Relaxed structures from a DFT study of SiI3OCH3 adsorbed on Si-terminated HfSi(210) (axes b < c < a)

They can include metastable forms and reference structures, such as a clean host or a free molecule. Learned potentials proposed many of the starting structures, and made any amorphous part.

A slab (CH3Hf24I3OSi25), relaxed in rev-vdW-DF2 with the first 20 atoms held:
57
Lattice="11.48 0 0 -4.7718 9.3161 0 0 0 25" pbc="T T F"
Si 0.788 1.233 6
Si 4.815 4.577 6
Si -1.598 5.891 6
Si 2.429 9.235 6
Hf 9.566 1.217 6.156
Hf 3.223 2.393 6.156
Hf 7.18 5.875 6.156
Hf 0.837 7.051 6.156
Hf 6.514 2.595 6.669
Hf 0.172 3.771 6.669
Hf 4.129 7.253 6.669
Hf -2.214 8.428 6.669
Si 4.923 0.411 6.825
Si 8.95 3.754 6.825
Si 2.537 5.069 6.825
Si 6.564 8.412 6.825
Si 2.329 3.303 8.543
Si 7.395 4.618 8.543
Si -0.057 7.961 8.543
Si 5.009 9.276 8.543
Hf 4.692 4.633 8.724
Hf 2.308 9.268 8.749
Hf 0.733 1.123 8.764
Hf -1.649 5.771 8.761
Hf 4.022 1.33 9.204
Hf 9.187 2.487 9.236
Hf 1.646 6.005 9.244
Si 6.461 2.52 9.323
Hf 6.79 7.15 9.264
Si 0.07 3.783 9.402
Si 4.082 7.183 9.399
Si -2.314 8.426 9.367
Si 4.917 3.273 11.127
Hf 2.242 3.357 11.182
Hf 7.342 4.519 11.216
Hf -0.117 8.014 11.17
Hf 4.994 9.218 11.19
Si -2.534 6.766 11.267
Si -0.147 2.112 11.355
Si 2.589 7.981 11.369
Hf 6.747 1.25 11.613
Hf 1.631 0.159 11.694
Hf 4.387 5.861 11.725
Hf -0.833 4.796 11.796
Si 4.053 1.238 12.017
Si 9.04 2.522 12.026
Si 1.622 5.87 12.06
Si 6.681 7.298 12.111
I 5.878 4.481 13.98
Si 7.506 6.89 14.467
I 1.852 0.107 14.613
I -1.562 5.508 14.607
O 6.838 6.846 15.973
C 7.224 7.45 17.208
H -4.363 8.544 17.156
H -3.213 7.199 17.456
H 6.56 7.055 17.988

A slab (CH3Hf24I3OSi25), relaxed in rev-vdW-DF2 with the first 20 atoms held:
57
Lattice="11.48 0 0 -4.7718 9.3161 0 0 0 25" pbc="T T F"
Si 0.788 1.233 6
Si 4.815 4.577 6
Si -1.598 5.891 6
Si 2.429 9.235 6
Hf 9.566 1.217 6.156
Hf 3.223 2.393 6.156
Hf 7.18 5.875 6.156
Hf 0.837 7.051 6.156
Hf 6.514 2.595 6.669
Hf 0.172 3.771 6.669
Hf 4.129 7.253 6.669
Hf -2.214 8.428 6.669
Si 4.923 0.411 6.825
Si 8.95 3.754 6.825
Si 2.537 5.069 6.825
Si 6.564 8.412 6.825
Si 2.329 3.303 8.543
Si 7.395 4.618 8.543
Si -0.057 7.961 8.543
Si 5.009 9.276 8.543
Hf 4.691 4.621 8.746
Hf -1.648 5.769 8.749
Hf 2.303 9.284 8.739
Hf 0.74 1.115 8.757
Hf 4.033 1.346 9.226
Hf 1.639 6 9.222
Hf 6.798 7.145 9.239
Hf 9.178 2.487 9.251
Si 4.069 7.188 9.338
Si -2.306 8.423 9.345
Si 6.465 2.534 9.402
Si 0.072 3.765 9.374
Hf 2.255 3.344 11.17
Hf -0.135 8.012 11.168
Hf 5.003 9.197 11.172
Si 4.95 3.314 11.318
Hf 7.381 4.517 11.341
Si -2.532 6.746 11.317
Si 2.584 7.971 11.287
Si -0.131 2.095 11.36
Hf 1.584 0.091 11.618
Hf 4.373 5.902 11.603
Hf 6.704 1.188 11.749
Hf -0.749 4.794 11.713
Si 3.941 1.21 12.012
Si 1.667 5.881 12.021
Si 6.66 7.235 12.016
Si 9.085 2.479 12.121
O 7.286 4.333 13.784
H 5.245 4.621 14.018
Si 8.504 3.275 14.422
I -0.882 5.098 14.544
I 6.647 0.922 14.554
C 6.184 4.855 14.558
H 6.301 5.941 14.672
H 6.148 4.373 15.544
I 8.336 3.318 17.017

A slab (CH3Hf24I3OSi25), relaxed in rev-vdW-DF2 with the first 20 atoms held:
57
Lattice="11.48 0 0 -4.7718 9.3161 0 0 0 25" pbc="T T F"
Si 0.788 1.233 6
Si 4.815 4.577 6
Si -1.598 5.891 6
Si 2.429 9.235 6
Hf 9.566 1.217 6.156
Hf 3.223 2.393 6.156
Hf 7.18 5.875 6.156
Hf 0.837 7.051 6.156
Hf 6.514 2.595 6.669
Hf 0.172 3.771 6.669
Hf 4.129 7.253 6.669
Hf -2.214 8.428 6.669
Si 4.923 0.411 6.825
Si 8.95 3.754 6.825
Si 2.537 5.069 6.825
Si 6.564 8.412 6.825
Si 2.329 3.303 8.543
Si 7.395 4.618 8.543
Si -0.057 7.961 8.543
Si 5.009 9.276 8.543
Hf 0.756 1.104 8.73
Hf 4.689 4.612 8.752
Hf -1.648 5.776 8.758
Hf 2.309 9.26 8.753
Hf 9.17 2.487 9.209
Hf 1.651 6.001 9.231
Hf 4.032 1.335 9.252
Si 0.077 3.772 9.322
Hf 6.799 7.142 9.252
Si 6.455 2.52 9.372
Si 4.079 7.166 9.404
Si -2.303 8.436 9.395
Si -0.207 2.081 11.132
Hf 2.215 3.318 11.211
Hf 7.399 4.544 11.175
Hf -0.118 7.989 11.185
Hf 5 9.179 11.184
Si 4.973 3.303 11.265
Si 2.592 7.959 11.347
Si -2.52 6.757 11.371
Hf -0.787 4.748 11.618
Hf 1.578 0.142 11.73
Hf 6.82 1.229 11.693
Hf 4.374 5.839 11.788
Si 9.107 2.568 12.017
Si 1.586 5.864 12.027
Si 4.086 1.168 12.122
Si 6.677 7.21 12.062
I 1.319 2.155 14.007
Si 4.266 2.079 14.493
I 6.897 1.403 14.605
I 4.52 4.839 14.598
O 4.045 1.615 16.059
H 2.155 1.372 16.904
C 3.071 1.967 17.04
H 2.82 3.038 16.982
H 3.502 1.748 18.026

A slab (CH3Hf24I3OSi25), relaxed in rev-vdW-DF2 with the first 20 atoms held:
57
Lattice="11.48 0 0 -4.7718 9.3161 0 0 0 25" pbc="T T F"
Si 0.788 1.233 6
Si 4.815 4.577 6
Si -1.598 5.891 6
Si 2.429 9.235 6
Hf 9.566 1.217 6.156
Hf 3.223 2.393 6.156
Hf 7.18 5.875 6.156
Hf 0.837 7.051 6.156
Hf 6.514 2.595 6.669
Hf 0.172 3.771 6.669
Hf 4.129 7.253 6.669
Hf -2.214 8.428 6.669
Si 4.923 0.411 6.825
Si 8.95 3.754 6.825
Si 2.537 5.069 6.825
Si 6.564 8.412 6.825
Si 2.329 3.303 8.543
Si 7.395 4.618 8.543
Si -0.057 7.961 8.543
Si 5.009 9.276 8.543
Hf 0.748 1.115 8.748
Hf 2.307 9.275 8.74
Hf 4.695 4.611 8.752
Hf -1.649 5.778 8.761
Hf 4.035 1.348 9.235
Hf 9.186 2.481 9.228
Hf 1.641 6.007 9.233
Hf 6.803 7.142 9.236
Si 4.075 7.182 9.344
Si 6.47 2.521 9.399
Si 0.077 3.777 9.377
Si -2.305 8.437 9.402
Hf 2.275 3.361 11.174
Hf 7.409 4.528 11.185
Hf -0.123 8.017 11.187
Hf 5.022 9.181 11.166
Si -0.131 2.102 11.256
Si 2.593 7.987 11.308
Si 4.979 3.328 11.354
Si -2.515 6.754 11.353
Hf 4.372 5.9 11.614
Hf 1.561 0.121 11.801
Hf 6.744 1.224 11.787
Hf -0.772 4.775 11.752
Si 3.982 1.229 12.028
Si 1.655 5.894 12.03
Si 6.671 7.149 12.02
Si 9.106 2.508 12.07
I 0.837 0.661 14.566
I 6.898 1 14.615
Si 9.786 2.162 14.745
I -0.763 4.766 14.656
O 9.767 2.127 16.392
H 8.652 0.5 17.086
H 10.433 0.357 17.263
C 9.579 1.05 17.311
H 9.513 1.48 18.319

A slab (CH3Hf24I3OSi25), relaxed in rev-vdW-DF2 with the first 20 atoms held:
57
Lattice="11.48 0 0 -4.7718 9.3161 0 0 0 25" pbc="T T F"
Si 0.788 1.233 6
Si 4.815 4.577 6
Si -1.598 5.891 6
Si 2.429 9.235 6
Hf 9.566 1.217 6.156
Hf 3.223 2.393 6.156
Hf 7.18 5.875 6.156
Hf 0.837 7.051 6.156
Hf 6.514 2.595 6.669
Hf 0.172 3.771 6.669
Hf 4.129 7.253 6.669
Hf -2.214 8.428 6.669
Si 4.923 0.411 6.825
Si 8.95 3.754 6.825
Si 2.537 5.069 6.825
Si 6.564 8.412 6.825
Si 2.329 3.303 8.543
Si 7.395 4.618 8.543
Si -0.057 7.961 8.543
Si 5.009 9.276 8.543
Hf 4.692 4.628 8.729
Hf 2.309 9.274 8.743
Hf 0.736 1.122 8.757
Hf -1.656 5.77 8.75
Hf 4.027 1.336 9.212
Hf 9.175 2.476 9.237
Hf 1.65 6.008 9.23
Hf 6.805 7.137 9.212
Si -2.31 8.427 9.328
Si 6.453 2.522 9.364
Si 0.06 3.787 9.402
Si 4.092 7.193 9.402
Si 4.925 3.28 11.189
Hf 2.25 3.368 11.166
Hf 7.322 4.562 11.214
Hf -0.132 8.023 11.171
Si -0.119 2.121 11.316
Si -2.514 6.759 11.322
Si 2.589 7.986 11.308
Hf 4.997 9.216 11.345
Hf 1.612 0.122 11.587
Hf 4.405 5.868 11.749
Hf 6.702 1.24 11.752
Hf -0.776 4.806 11.838
Si 6.73 7.29 11.906
Si 3.948 1.24 12.012
Si 9.008 2.636 11.966
Si 1.673 5.902 12.033
O 9.747 0.075 13.656
I 5.969 4.843 14.032
Si 9.182 1.644 14.173
I 6.577 0.851 14.588
I -0.91 5.024 14.612
H 4.343 7.657 14.62
H 6.121 7.925 14.576
C 5.143 8.41 14.696
H 5.086 8.906 15.68
